Calculated properties

slab model of the orthorhombic Pca21 HfO2 (011) surface (free-standing, 6 cation layers), polar along c, F⁻ addition (positive face) paired with O-to-F exchange (negative face), 1 of each per cell, in-plane area 37 Å² by r²SCAN+rVV10 (remark: not checked against measurements) => tensile surface stress along the 5.22 Å in-plane lattice vector (compression negative) -0.24 N/m, surface stress f⊥ (perpendicular to the 5.22 Å cell edge, positive for tension) 3.85 N/m, absolute off-diagonal component of the surface stress tensor, with one axis along the 5.22 Å cell edge 0.07 N/m